DFT results

Q: What does r2SCAN give for SmSnF7 (#14) (absolute temperature 600 K)?
A: The cubic forces at classical thermal displacements percent of harmonic is 26, the four phonon percent of heat carrying phonons scattering is 21 and the tunnelling percent of conductivity is 45.

Task: estimate the r2SCAN+U result for strontium cobalt vanadate (SrCo2V2O8) (#110) (absolute temperature 300 K).
Answer: cubic forces at classical thermal displacements percent of harmonic 15, four phonon percent of heat carrying phonons scattering 10 and tunnelling percent of conductivity 39

Task: estimate the r2SCAN+rVV10 result for MgIn2SnAs4 (#121) (absolute temperature 300 K).
Answer: cubic forces at classical thermal displacements percent of harmonic 18, four phonon percent of heat carrying phonons scattering 14 and tunnelling percent of conductivity 1

Task: estimate the r2SCAN+rVV10 result for BaCaMgSbAs (#36) (absolute temperature 300 K).
Answer: cubic forces at classical thermal displacements percent of harmonic 18, four phonon percent of heat carrying phonons scattering 6 and tunnelling percent of conductivity 4

Task: estimate the r2SCAN result for Sr2Cu3O4Cl2 (#139) (absolute temperature 300 K).
Answer: cubic forces at classical thermal displacements percent of harmonic 20, four phonon percent of heat carrying phonons scattering 9 and tunnelling percent of conductivity 8

Task: estimate the r2SCAN+U result for Li3Fe2(PO4)3 (R-3) (at 300 K).
Answer: cubic forces at classical thermal displacements percent of harmonic 14, four phonon percent of heat carrying phonons scattering 14 and tunnelling percent of conductivity 24

Q: What does r2SCAN+rVV10 give for Ba4In2Se2S5 (#127) (absolute temperature 600 K)?
A: The cubic forces at classical thermal displacements percent of harmonic is 28, the four phonon percent of heat carrying phonons scattering is 14 and the tunnelling percent of conductivity is 23.

Q: What does r2SCAN give for Ca5TaN5 (Pbcm) (at 300 K)?
A: The cubic forces at classical thermal displacements percent of harmonic is 14, the four phonon percent of heat carrying phonons scattering is 5 and the tunnelling percent of conductivity is 14.

Q: What does r2SCAN+U give for ZnFeF4 (#65) (absolute temperature 300 K)?
A: The cubic forces at classical thermal displacements percent of harmonic is 22, the four phonon percent of heat carrying phonons scattering is 14 and the tunnelling percent of conductivity is 6.

Q: What does r2SCAN give for Li3Al(BO3)2 (#2) (absolute temperature 300 K)?
A: The cubic forces at classical thermal displacements percent of harmonic is 14, the four phonon percent of heat carrying phonons scattering is 13 and the tunnelling percent of conductivity is 12.

Q: What does r2SCAN+rVV10 give for MnTeSe4 (#12) (absolute temperature 600 K)?
A: The cubic forces at classical thermal displacements percent of harmonic is 26, the four phonon percent of heat carrying phonons scattering is 13 and the tunnelling percent of conductivity is 5.

Q: What does r2SCAN give for orthorhombic nickel germanide (#62) (absolute temperature 300 K)?
A: The cubic forces at classical thermal displacements percent of harmonic is 20, the four phonon percent of heat carrying phonons scattering is 6 and the tunnelling percent of conductivity is 3.

Task: estimate the r2SCAN+U+rVV10 result for VCl3 (P-1) (at 300 K).
Answer: cubic forces at classical thermal displacements percent of harmonic 19, four phonon percent of heat carrying phonons scattering 9 and tunnelling percent of conductivity 4

Task: estimate the r2SCAN+rVV10 result for RbGaS2 (#15) (absolute temperature 300 K).
Answer: cubic forces at classical thermal displacements percent of harmonic 19, four phonon percent of heat carrying phonons scattering 13 and tunnelling percent of conductivity 18

Task: estimate the r2SCAN+U result for Ni3O4 (#65) (absolute temperature 300 K).
Answer: cubic forces at classical thermal displacements percent of harmonic 13, four phonon percent of heat carrying phonons scattering 3 and tunnelling percent of conductivity 1

Task: estimate the r2SCAN+rVV10 result for Rb2AgPS4 (#2) (absolute temperature 300 K).
Answer: cubic forces at classical thermal displacements percent of harmonic 21, four phonon percent of heat carrying phonons scattering 22 and tunnelling percent of conductivity 29

Task: estimate the r2SCAN result for Mg2SnO4 (Pbam) (at 300 K).
Answer: cubic forces at classical thermal displacements percent of harmonic 14, four phonon percent of heat carrying phonons scattering 7 and tunnelling percent of conductivity 4

Task: estimate the r2SCAN+rVV10 result for GdScBr6 (#5) (absolute temperature 300 K).
Answer: cubic forces at classical thermal displacements percent of harmonic 21, four phonon percent of heat carrying phonons scattering 19 and tunnelling percent of conductivity 12

Task: estimate the r2SCAN result for Ba2Si5N8 (Pmn21) (at 600 K).
Answer: cubic forces at classical thermal displacements percent of harmonic 17, four phonon percent of heat carrying phonons scattering 8 and tunnelling percent of conductivity 15

Task: estimate the r2SCAN+rVV10 result for CuGa5Te8 (P-42m) (at 300 K).
Answer: cubic forces at classical thermal displacements percent of harmonic 19, four phonon percent of heat carrying phonons scattering 8 and tunnelling percent of conductivity 2

Q: What does r2SCAN+U give for PdVF6 (#2) (absolute temperature 600 K)?
A: The cubic forces at classical thermal displacements percent of harmonic is 30, the four phonon percent of heat carrying phonons scattering is 22 and the tunnelling percent of conductivity is 18.

Task: estimate the r2SCAN result for ordered CuBSe1.5S0.5 (#5) (absolute temperature 600 K).
Answer: cubic forces at classical thermal displacements percent of harmonic 23, four phonon percent of heat carrying phonons scattering 11 and tunnelling percent of conductivity 7

Task: estimate the r2SCAN+U result for Y2FeCrO6 (#14) (absolute temperature 300 K).
Answer: cubic forces at classical thermal displacements percent of harmonic 14, four phonon percent of heat carrying phonons scattering 7 and tunnelling percent of conductivity 7

Task: estimate the r2SCAN result for Ca2ScNbO6 (P21/c) (at 600 K).
Answer: cubic forces at classical thermal displacements percent of harmonic 21, four phonon percent of heat carrying phonons scattering 17 and tunnelling percent of conductivity 35